First-principles data

Calculations on the Al–Al complex (AlSi–AlSi) in HfSiO₄ [I4₁/amd] (charge 0, atom: Hf with 7 O at 2.04 to 2.19 Å, 3.2 Å from the defect) with r²SCAN ΔSCF (remark: such values missed their lab check, which had only other elements; the frozen core may make Hf's shifts 10 to 20% too large) yield a Hf 4f core-level shift relative to the perfect crystal of 0.05 eV, a Hf 4f initial-state CLS vs. defect-free bulk of 0.02 eV and a core-hole screening component of the hafnium 4f XPS chemical shift vs. the defect-free crystal of 0.03 eV.